First-principles data

the gas-phase dissociation n-C3F7OCF=CF2 → CF2OCFCF2 + C2F5, parent molecule: perfluoro(propyl vinyl ether) by r2SCAN-D4//ωB97X-D3(BJ) (remark: not checked against measurements) → BDE at 0 K 3.54 eV
the gas-phase dissociation WO2H(OiPr) → WO2(OiPr) + H by PBE0-D3(BJ)//ωB97X-D3(BJ) (remark: not checked against measurements) → BDE at 0 K 3.36 eV
gas-phase dissociation AsCl2(NEtMe) → AsCl(NEtMe) + Cl by B2GP-PLYP-D3(BJ)//ωB97X-D3(BJ) (remark: not checked against measurements) → BDE at 0 K 3.30 eV
bond scission in a free ScBr₂(NH₂) molecule to form ScBr₂ and NH₂ by r2SCAN-D4//ωB97X-D3(BJ) (remark: not checked against measurements) → BDE at 0 K 4.29 eV